We ran rev-vdW-DF2 on ring opening of adsorbed cyclo[C(CH$_{3}$)(O)CHCHCHCH] to CH$_{3}$C(O)CHCHCHCH* on Ru(0001) and found that its C···C distance in the TS, breaking bond is 1.97 Å, its imaginary frequency of the transition state (magnitude, rigid slab) is 326 1/cm, its net Bader charge on the adsorbate in the activated complex is -0.87 e and its change in forward activation energy on including zero-point energy is -0.07 eV.